* orthorhombic MgTl2RbF5 in Immm: r2SCAN r2SCAN band gap without spin-orbit coupling 4.02 eV